Simulation summary

* TiPt₄S₄Se₆ in P3m1, point defect Tiᵢ×, supercell size: 45 atoms: r2SCAN+D3(BJ) density of states within about 0.4 eV of the Fermi energy 0.331 states/eV per atom